With r²SCAN, we obtain for C on Si's site next to interstitial Cu in α-quartz SiO2 (P3221) (charge +1, atom: C with 4 O at 1.36 to 1.45 Å, part of the defect) a QTAIM atomic charge of C in the ground state of 2.30 e.